DFT results

- Mg₂V₂O₇ in C2/c, No. 15, substitutional Au on the Mg site (Au_Mg), 1 out of 8: DD-r2SCANH calculated energy gap between occupied and unoccupied states 3.582 eV, cell spin magnetic moment 1 μB, highest spin magnetic moment among all atomic sites 0.572 μB